DFT results

Task: estimate the HISS result for the $\mathrm{Ru_{Al}}$ defect in α-aluminum oxide [R$\bar{3}$c, No. 167] (net magnetization 0 μB (q = -1), 1 μB (q = -2)) (remark: one charge is never the lowest (negative U)).
Answer: ΔQ (-1/-2) 1.70 amu^½ Å and largest single-atom relaxation between charge states -1 and -2 0.22 Å

Task: estimate the CCSD(T)//ωB97X-D3(BJ) result for the gas-phase dissociative electron attachment e⁻ + IrO2Cl → IrOCl + O⁻ (remark: not checked against measurements; some of this molecule's thresholds have a large triples correction; spin-contaminated).
Answer: reaction threshold energy from thermochemistry at 0 K 3.44 eV

Q: What does PBE0-D3(BJ)//ωB97X-D3(BJ) give for the gas-phase dissociative ionization e⁻ + InMe2(NHtBu) → InMe2 + NHtBu⁺ (rearranged) + 2 e⁻ (remark: not checked against measurements)?
A: The reaction threshold energy from thermochemistry at 0 K is 7.80 eV.

Q: What does r2SCAN+rVV10 give for SiH$_4$ adsorbed on Si$_{0.5}$Ge$_{0.5}$(100) terminated by OH at every dimer Si and H at every dimer Ge, on alternating sides of the row (molecular adsorbate, areal density 0.82 nm⁻²) (remark: not checked against measurements; one random arrangement of the alloy)?
A: The adsorption energy (negative if bound) is -0.29 eV.

Task: estimate the PBEsol at r2SCAN's lattice result for As on Si's site next to C on Si's site in diamond cubic Si [Fd-3m] (charge -1, C3v symmetry).
Answer: average distance between the defect C and its 3 neighbouring Si atoms in a supercell of 64 lattice sites sampled at a single k-point 1.885 Å

Task: estimate the r2SCAN with semicore states result for an O atom (bonded to 1 In and 2 Ga at 1.88 to 2.10 Å) in a-InGaZnO$_4$ obtained at a quenching rate of 3 K ps⁻¹ (sample 5, generated by quenching, no defect introduced) (remark: such values missed their lab check; a learned potential made the glass).
Answer: ¹⁷O QCC (C_Q) 5.98 MHz

Task: estimate the DFT-r2SCAN result for the ($\mathrm{V_{Se}}$ + $\mathrm{H_{i}}$) complex in 2H-tungsten diselenide (2H polytype, at the measured lattice, charge +1, C3v symmetry, local vibrational mode: the 2nd highest of 2, 2-fold degenerate).
Answer: H→D isotope shift of the defect's harmonic vibrational frequency -237.7 cm⁻¹ and ratio of harmonic wavenumbers before and after replacing the H atom in the defect with deuterium 1.412

Task: estimate the ωB97X-D3(BJ) result for gaseous MoOClI⁻ (doublet, anion of: chloroiodooxomolybdenum).
Answer: Hirshfeld charge on Mo 0.20 e, Hirshfeld charge on O -0.41 e, Hirshfeld charge on Cl -0.39 e, Hirshfeld charge on I -0.40 e, Mo Hirshfeld spin population 0.92 and O Hirshfeld spin population -0.03

Task: estimate the PBE0-D3(BJ)/SMD//B3LYP-D4 result for the aqueous Sc(OH)F(H$_2$O)-OSc(OH)$_2$(H$_2$O) + F⁻ reaction (Sc–O cleavage, Sc$_2$O$_3$ cluster model) (plus 3 explicit H2O, etchant conc. 1 M, route beginning with attachment of the incoming group to the metal) (remark: this method missed its lab check; the metal has fewer neighbors than in many solids, so may react far more easily than its film; the metal may hold too few waters; ωB97M-V's barriers on metals are below measured ones; forms with a further bridge, which can be much lower, were left out).
Answer: Δ‡G at 25 °C (greatest increase from the reactants or any preceding local minimum) 45.3 kJ/mol and log10 of the reaction rate per bond in 1/s from the Eyring equation at 25 °C with 1 M etchant 4.9

Task: estimate the r2SCAN+rVV10 result for Mo(C$_6$H$_6$)$_2$ on unpassivated, bare Mo(110) (molecular adsorbate, areal density 0.89 nm⁻²) (remark: this method missed its lab check; partly dissociated, with a bond stretched by over 18%; at best metastable, as a reacted form is lower in r2SCAN+rVV10).
Answer: adsorption energy (negative if bound) -3.36 eV

Q: What does scalar-relativistic r2SCAN give for a neutral Sc atom interacting with a neutral As atom in vacuum (most stable electronic state found)?
A: The energy gap between the two lowest electronic configurations found at 0.45 Å is 0.19 eV, the energy gap between the two lowest electronic configurations found at 0.5 Å is 0.02 eV, the energy gap between the two lowest electronic configurations found at 0.6 Å is 0.02 eV, the energy gap between the two lowest electronic configurations found at 0.7 Å is 0.02 eV, the energy gap between the two lowest electronic configurations found at 0.8 Å is 0.96 eV and the energy gap between the two lowest electronic configurations found at 0.9 Å is 0.85 eV.

Q: What does transition-state theory on optB88-vdW//r2SCAN+rVV10 give for the reaction MoO2Cl2 → MoO2Cl* + Cl* at a full inhibitor layer of (dimethylamino)trimethylsilane (bound by SiMe3(NMe2) → SiC3H9* + C2H6N*; 1.3 per nm²), less one molecule per cell, on bare C54-TiSi2(001) (1.57 nm² cell, gas at 10 Pa) (remark: not checked against measurements; its electronic state is in doubt; the product can fall back, so it assumes a further step that takes 1 s; the slab has a lower form; with estimated vibrations)?
A: The log10 of the site-normalised net rate (s⁻¹) at 250 °C, parallel reactions not considered is -2.6, the log10 of the site-normalised net rate (s⁻¹) at 400 °C, parallel reactions not considered is -2.0 and the log10 of the site-normalised net rate (s⁻¹) at 550 °C, parallel reactions not considered is -1.7.

Q: What does B3LYP-D4/C-PCM with no outer waters give for the aqueous [In(C$_2$H$_6$O$_2$)(H$_2$O)$_5$]³⁺ ion (octahedral, singlet, ligand bound by 1 alcohol OH, protonated at alcohol O and coordinated alcohol O; ligand, in any protonation state: ethylene glycol)?
A: The r(O–H) for the most positive H is 0.974 Å, the zero-point energy is 562.7 kJ/mol and the coordination number of indium is 6.

Q: What does RPBE give for W ad-cluster of 6 atoms on W(110) (putative global minimum, unreacted with the surface) (remark: the same calculation in r2SCAN+rVV10 missed its lab check)?
A: The average adatom–adatom binding energy per atom of the cluster, isolated-adatom reference (positive = attractive) is 0.45 eV, the detachment energy of one atom to an isolated adatom is 0.89 eV, the E/atom above the bulk metal is 0.78 eV, the mean adsorption energy per atom relative to free atoms (positive = exothermic) is 6.88 eV, the E_4 + E_2 − E$_N$ (adsorbed clusters, N the total number of atoms) is 1.06 eV and the E_3 + E_3 − E$_N$ (adsorbed clusters, N the total number of atoms) is 1.50 eV.

Q: What does r2SCAN on HSE06 geometries give for the $\mathrm{Fe_{Si}}$ defect in sinoite (disilicon dinitride oxide) (charge +1, spin 3/2, about C1 symmetry, nucleus: N with 2 Si at 1.76 to 1.77 Å and 1 Fe at 1.79 Å, 1.79 Å from the atom with the most spin) (remark: the ground state is unsure)?
A: The ¹⁴N nuclear quadrupole coupling constant is 2.33 MHz and the site spin magnetisation (Voronoi-cell integration) is -0.008 electrons.

Task: estimate the r2SCAN+rVV10 result for wz-GaN:Zn,Zr with 16.7% Zn and 16.7% Zr as percentages of all cation sites (film orientation (0001), +2% biaxial strain, Ga$_{32}$Zn$_8$Zr$_8$N$_{48}$ simulation cell, one quasi-random structure) (remark: not checked against measurements).
Answer: longitudinal sound velocity v$_{33}$^D 6.80 km s⁻¹

Task: estimate the r2SCAN+rVV10//rev-vdW-DF2 result for the H$_2$O* + Cl* -> HCl* + OH* step on the Al-terminated RuAl(100) slab (remark: not checked against measurements).
Answer: ΔE$_r$ (each adsorbed species calculated separately) 0.98 eV

Task: estimate the r2SCAN-D4/SMD//B3LYP-D4 with no outer waters and a literature proton hydration energy result for the reaction [NbOF(OH)$_3$(H$_2$O)]⁻(aq) ⇌ [NbOF(OH)$_4$]²⁻(aq) + H⁺(aq) (remark: the same calculation in ωB97M-V/SMD missed its lab check; the method's mean absolute error on like measurements is 4.0 log units).
Answer: −log K$_a$ at 25 °C 15.1

Q: What does r2SCAN+rVV10//rev-vdW-DF2 give for the reaction Ta(N(CH3)2)N* → Ta(N(CH3)2)* + N* on N-terminated ε-TaN(10-11) (remark: the same calculation in rev-vdW-DF2 missed its lab check; the saddle has no imaginary mode on a rigid slab)?
A: The activation energy from the adsorbed reactant is 1.56 eV.

Task: estimate the HSE06 on r2SCAN+rVV10 geometries result for tetragonal (P42/nmc) HfO2 with Mg on 3.12% of the cation sites and compensating vacancies on 1.56% of the O sites (clamped to the polar phase's (111) plane at -1% biaxial strain, in its own lowest orientation, one quasi-random Hf31MgO63 cell) (remark: the same calculation in r2SCAN+rVV10 missed its lab check; the tetragonal cell is distorted, and is tetragonal only on average).
Answer: relative energy (polar Pca2_1 film = 0) 42.1 meV per formula unit

Q: What does ωB97M-V//ωB97X-D3(BJ) give for gaseous PtBr2(CO)2 (name: dibromodicarbonylplatinum)?
A: The RMS radius of the excess-electron orbital in the relaxed anion is 2.3 Å.

Task: estimate the DFT-PBEsol result for vacancy-compensated Ba-doped ZrO$_2$ in the antipolar Pbca structure, 9.38% Ba on cation sites, 4.69% V_O on O sites (fully relaxed Zr$_{29}$Ba$_3$O$_{61}$ supercell, one special quasi-random structure) (remark: not checked against measurements; the polar phase is strongly distorted).
Answer: energy difference from the polar Pca2_1 phase, E − E(Pca2_1) -1.9 meV per formula unit

Q: What does DFT-r2SCAN give for V_O–H complex near the a-HfO$_2$/a-InGaZn$_4$O$_7$ interface (depth in a-InGaZn$_4$O$_7$ = 2.7 Å, relative to interface 1) (remark: one site in one model; includes a wider rearrangement of the stack; a lower structure may be missing; the passivant doesn't stay bonded at the defect; not checked against measurements)?
A: The passivation reaction energy referenced to H$_2$ molecules, with the Fermi level at mid-gap of amorphous InGaZn$_4$O$_7$ (negative = exothermic) is -1.29 eV.

Q: What does LAK on r2SCAN geometries give for a Ga atom (neighbours O at 1.84, 1.85, 1.86 and 1.89 Å; nearest metal Zn at 3.18 Å; 4.83 Å from the defect) at an O vacancy (charge +1; the missing O was bonded to 1 Ga and 3 Zn; nearest metals Ga at 1.8 Å, Zn at 2.1 Å, Zn at 2.7 Å, Ga at 2.8 Å and Zn at 3.1 Å) in amorphous Ga-Zn oxide (Ga:Zn = 1:1) (remark: a learned potential made the glass; this form is never the stable one in HSE06)?
A: The s-channel spin population in the atom's projector augmented-wave sphere is 0.004 electrons, the p-orbital spin population in the atom's PAW sphere is 0.005 electrons and the local d spin magnetization in the PAW sphere is 0.001 electrons.